Calculated properties

| Formula | System | Theory | Remark | Quadrupole coupling C_Q of ¹⁷O [MHz] | Field-gradient asymmetry η |
|---|---|---|---|---|---|
| amorphous InGaZnO4 | O atom (bonded to 1 In and 2 Ga; 1.80 Å from the defect) at interstitial H (charge +1; as a hydroxyl; nearest metals In at 2.3 Å, Ga at 2.4 Å, In at 2.5 Å, Ga at 2.6 Å and Ga at 2.9 Å) | r2SCAN | such values missed their lab check; a learned potential made the glass | 4.71 | 0.21 |